In2 N1 O1 Sc6 in #225 | r2SCAN | G: 80.1 GPa | Young's modulus: 193 GPa | Poisson's ratio: 0.20 | ρ: 5.00 g/cm³ | bulk modulus: 108 GPa | AU: 0.02
Ca2Pd3Ga4Sn in P-4m2 | r2SCAN | unscreened intraband plasma energy: 5.19 eV | smallest eigenvalue of the unscreened plasma frequency tensor: 3.07 eV | energy of the lowest plasmon mode: 12.89 eV | quasi-static Q_LSPR (−ε1/ε2) at 633 nm: 0.97 | solar energy absorption of an opaque layer: 32 % | visible light transmittance of a 10 nm film: 40 %
AgAu3Zn2 in Cmmm | r2SCAN | total DOS at the Fermi energy calculated with SOC: 0.25 per eV per atom
Cs1 K1 Mo3 O10 in #2 | HSE06 | computed Eg (direct): 4.83 eV | computed E_gap with SO coupling: 4.77 eV
YPdPt2Ge2 in P-3m1 | r2SCAN | density of states at the Fermi energy: 0.37 per eV per atom
V6AlSn in Pm-3 | r2SCAN | computed E_gap with SO coupling: 0.00 eV
C1 Cl1 Na3 O3 in #167 | r2SCAN | C–O nearest-neighbor distance: 1.29 angstrom | Na–O nearest-neighbor distance: 2.36 angstrom | Na–Cl nearest-neighbor distance: 2.76 angstrom
Li2Ti2NiPdGa2 in P-4m2 | HSE06 | computed energy band gap: 0.81 eV